First-principles data

amorphous In-Ga-Zn-O (In:Ga:Zn = 3:1:1), O atom (bonded to 3 In and 1 Zn; 3.93 Å from the defect) at interstitial H (charge -1; as a hydroxyl; nearest metals Ga at 2.5 Å, In at 2.6 Å, In at 2.7 Å, Zn at 2.8 Å and In at 2.8 Å) by HSE06 on r2SCAN geometries (remark: such values missed their lab check; a learned potential made the glass; it may ionize in a larger cell; metals trap two of the electrons, and in HSE06 such forms are almost never as stable as charge +1) => ¹⁷O NMR quadrupolar coupling parameter C_Q -1.43 MHz